First-principles data

Calculations on Nb2SSe3 in P-6m2 with HSE06+D3(BJ) yield a density of states within about 0.4 eV of the Fermi energy of 0.617 states/eV per atom.
With DFT-r2SCAN, we obtain for La8GeTe4S3 in R-3m a density of states within about 0.4 eV of the Fermi energy of 0.456 states/eV per atom.